{"compound": "Pca2₁ Hf0.5Zr0.5O2 with 3.12% Sr on cation sites, compensated by vacancies on 1.56% of O sites", "system": "zero stress, one Zr16Hf15SrO63 special quasirandom structure (SQS)", "method": "PBEsol", "remark": "not checked against measurements", "lattice constant a [Å]": 5.253, "lattice constant b [Å]": 5.040, "lattice constant c [Å]": 5.080}
{"compound": "OH-terminated amorphous TiO2 (4.1 OH nm⁻²)", "system": "tetrakis(dimethylamido)titanium adsorbed, 10 Pa gas pressure, 1.46 nm² cell", "method": "transition-state theory on rev-vdW-DF2//r2SCAN+rVV10", "remark": "not checked against measurements; one patch of a glass that a learned potential made", "log10 of the equilibrium fractional coverage by the intact molecule, ignoring reactions (250 °C)": -7.7}
{"compound": "nitrided SiO2 on the (0001) and (000-1) faces of 4H-SiC", "system": "C atom (bonded to 1 H at 1.09 Å and 3 Si at 1.98 to 2.01 Å; 4.8 Å from the defect's centre; 0.5 Å into the amorphous SiO2 from the interface at the Si face (0001) of 4H-SiC) at interstitial H (charge -1; 5.3 Å into the amorphous SiO2 from the interface at the Si face (0001) of 4H-SiC) in a stack", "method": "r2SCAN ΔSCF on HSE06 geometries", "remark": "atoms' shifts narrowly missed their lab check; one small model of the interface; atoms move off their sites; includes this model's interface dipole", "core-level C 1s binding-energy shift (relative to the mean line inside the 4H-SiC without the defect) [eV]": 0.21}
{"compound": "cyclo[C(CHCH)CHCHCHCHCH]_ads → cyclo[C(CCH)CHCHCHCHCH]_ads + H_ads at the molybdenum (110) surface", "method": "harmonic transition-state theory on optB88-vdW//rev-vdW-DF2", "remark": "the same calculation in rev-vdW-DF2 missed its lab check on barriers", "log10 of the forward rate constant in s⁻¹ (200 °C)": 8.5, "log10 of the forward rate constant in s⁻¹ (300 °C)": 9.3, "log10 of the forward rate constant in s⁻¹ (400 °C)": 9.9, "log10 of the backward rate constant in s⁻¹ (300 °C, per site at unit coverages)": 3.2}
{"compound": "the aqueous cleavage of the Mo-O bond of MoO2(OH)-OMoO2OH (a cluster model of MoO3) by HF2⁻", "system": "3 further explicit waters, etchant at 1 mol/L, a path on which the metal first binds the new group", "method": "ωB97M-V/SMD//B3LYP-D4", "remark": "this method missed its lab check; includes the metal's uptake of water; the metal may hold too few waters; forms with a further bridge, which can be much lower, were left out", "electronic energy of the product complex relative to the separated reactants [kJ/mol]": -74.1}
{"compound": "wurtzite AlN with B on 8.33% of the cation sites, with the dopants filling whole columns along c", "system": "stress-free, Al44B4N48 cell, uniform polarization reversal through the layered hexagonal structure", "method": "PBEsol", "spontaneous polarization (half the charge switched along c) [μC/cm²]": 137.3}
{"compound": "CCCH2CH(O)CC(ads) → CCCH2CHO(ads) + C2(ads) on W(110)", "method": "optB88-vdW//rev-vdW-DF2", "remark": "the same calculation in rev-vdW-DF2 missed its lab check; the barrier may be too low, as DFT didn't follow the whole path", "activation barrier from the adsorbed reactant [eV]": 0.65}
{"compound": "InGaZnO4 quenched into the amorphous state at 3 K ps⁻¹", "system": "O atom (bonded to 1 In, 1 Ga and 1 Zn at 1.83 to 2.06 Å), quenched structure 5, no defects", "method": "r2SCAN", "remark": "such values missed their lab check; a learned potential made the glass", "quadrupole coupling C_Q of ¹⁷O [MHz]": 5.02, "field-gradient asymmetry η": 0.46}
{"compound": "the reaction Ta(HI)(NH)* → Ta(NH)* + HI* on N-terminated ε-TaN(10-11)", "method": "optB88-vdW//rev-vdW-DF2", "remark": "this method puts whole depositions too far uphill", "reaction energy (each species adsorbed separately) [eV]": -0.24}
{"compound": "In2O3(111) (bixbyite, clean surface)", "system": "surface In atom (bonded to 5 O, and to Cl of the adsorbate; 1.2 Å below the adsorbate-free surface's top heavy atom) beside the adsorbed product of the step MoO2Cl2 → MoO2Cl* + Cl*, adsorbed at an areal density of 0.56/nm²", "method": "r2SCAN ΔSCF on r2SCAN+rVV10 geometries", "remark": "its lab check passed, but had no case like this; the product may have lower forms", "core-level In 3d5/2 binding-energy shift (relative to the substrate's own line) [eV]": 0.35, "initial-state part of the In 3d5/2 shift (relative to the substrate's own line) [eV]": 0.28, "final-state (screening) part of the In 3d5/2 shift (relative to the substrate's own line) [eV]": 0.07}
{"compound": "freestanding 5-cation-layer (001) slab cleaved from bulk C2/m β-Ga2O3", "system": "indices based on a 12.2 × 3.0 × 5.8 Å unit cell, bare surfaces", "method": "r2SCAN+rVV10", "remark": "not checked against measurements", "mean bond length of O bound to 2 cations (at the face with the higher vacuum level) [Å]": 1.80, "mean Bader charge of O bound to 2 cations (at the face with the higher vacuum level) [e]": -1.20, "mean bond length of O bound to 3 cations (at the face with the higher vacuum level) [Å]": 1.88, "mean Bader charge of O bound to 3 cations (at the face with the higher vacuum level) [e]": -1.30}
{"compound": "amorphous SiO2 with 4.1 OH per nm²", "system": "MoO2Cl2 adsorbed on a full inhibitor layer of (dimethylamino)trimethylsilane (bound by SiMe3(NMe2) + H* → SiC3H9* + C2H7N; 2.8 per nm²), 1.45 nm² cell", "method": "transition-state theory on HSE06-D3(BJ)//r2SCAN+rVV10", "remark": "not checked against measurements; one patch of a glass that a learned potential made; the slab has a lower form; with estimated vibrations", "log10 of the rate constant of molecular desorption in s⁻¹ (250 °C)": 12.1, "log10 of the rate constant of molecular desorption in s⁻¹ (400 °C)": 13.1}